DFT results

trigonal HgZn2S3 [P3m1, trigonal] by HSE06@PBE → calculated smallest direct gap 1.309 eV